{"formula": "diamond cubic elemental silicon", "sg": "#227", "case": "N(Si)–Se(Si) pair, charge 0, spin 1/2, about C3v symmetry, nucleus: Si with 4 Si at 2.36 Å, 5.88 Å from the atom with the most spin, mean of 6 alike", "xc": "HSE", "remark": "the cell is far too small for this state; sensitive to the k-mesh; the isotropic part lacks core polarization", "isotropic ²⁹Si hyperfine coupling a [MHz]": -15.7, "axial ²⁹Si hyperfine coupling b (A∥ = a + 2b) [MHz]": -0.40}
{"formula": "4H-SiC", "sg": "P63mc", "case": "F on C's site next to vanadium (V, which isn't a vacancy) on Si's site, 4H polytype, charge +2, spin 1, on the hexagonal site of C and the quasi-cubic site of Si, about C1 symmetry, nucleus: Si with 4 C at 1.85 to 1.91 Å, 3.1 Å from the atom with the most spin, mean of 2 alike", "xc": "PBEsol on HSE06 geometries", "remark": "the isotropic part lacks core polarization", "isotropic ²⁹Si hyperfine coupling a [MHz]": -17.2, "axial ²⁹Si hyperfine coupling b (A∥ = a + 2b) [MHz]": -0.83}